{"compound": "ethylcyclopentadiene dehydrogenation (EtCpH* → EtCp* + H*) on Ir(100)", "system": "EtCpH: 1-ethylcyclopentadiene", "method": "harmonic transition-state theory on RPBE//rev-vdW-DF2", "log₁₀ of the forward rate constant k_f (s⁻¹) at 200 °C": 10.4, "log₁₀ of the forward rate constant k_f (s⁻¹) at 300 °C": 11.0, "log₁₀ of the forward rate constant k_f (s⁻¹) at 400 °C": 11.4, "300 °C reverse rate constant per site at unit coverages, log10(k/s⁻¹)": 2.6, "log₁₀ of the surface reaction probability per collision from the gas phase at 300 °C": 0.0}
{"compound": "amorphous InGaZnO_x (In/Ga/Zn molar ratio 2/1/1)", "system": "O atom (bonded to 1 In and 2 Ga; 3.99 Å from the defect) at an O vacancy (charge +2; the missing O was bonded to 1 In, 2 Ga and 1 Zn; nearest metals In at 1.9 Å, Ga at 2.2 Å, Zn at 2.2 Å, Ga at 2.3 Å and Zn at 2.9 Å)", "method": "LAK on r2SCAN geometries", "remark": "such values missed their lab check; a learned potential made the glass", "electric quadrupole coupling constant C_Q of the O-17 nucleus [MHz]": 6.55}
{"compound": "NH2 on clean amorphous Al2O3", "system": "intact molecule, surface coverage 0.90 nm^-2", "method": "HSE06-D3//r2SCAN+rVV10", "remark": "not checked against measurements; one small patch, and a learned potential made the glass", "adsorption energy, negative when adsorption is favourable [eV]": -1.57}
{"compound": "O vacancy with added H near the amorphous La2O3/amorphous SiO2 interface", "system": "1.8 angstroms inside the La2O3 (amorphous) from interface 1", "method": "HSE", "remark": "one site in one model; the defect moves or rebonds away from this site; a lower structure may be missing; the passivant doesn't stay bonded at the defect; a nearby site is lower; a lower state of another sort isn't counted; includes a wider rearrangement of the stack; an unsure charge correction; not checked against measurements", "energy gain on capture of a free H atom (positive if bound) without change of the charge state +2 [eV]": 0.90}